DFT results

According to DFT-r2SCAN, a Ga atom (bonded to 4 O; 3.03 Å from the defect) at an O vacancy holding one H (charge +1; as H on metal; the missing O was bonded to 2 Ga and 1 Zn; nearest metals Ga at 1.8 Å, Ga at 2.0 Å, Zn at 2.7 Å, Zn at 2.9 Å and Zn at 3.2 Å) in a-InGaZnO4 (cooling rate 3 K/ps) (remark: such values missed their lab check; a learned potential made the glass) has a C_Q (e²qQ/h) of ⁷¹Ga of -19.7 MHz and an EFG tensor asymmetry of 0.43.